When PdCo<sub>4</sub>Pt in No. 10 (keeping the MnCo<sub>4</sub>Pd lattice) is calculated with PET-OMat-S (machine-learned potential) (remark: without LO-TO splitting), the highest optical phonon frequency at Γ is 299 cm-1. When Cd<sub>2</sub>ZnC<sub>3</sub>N<sub>6</sub> in No. 12 (P = 16 GPa) is calculated with r2SCAN meta-GGA (remark: without LO-TO splitting), the highest optical phonon frequency at Γ is 2154 cm-1.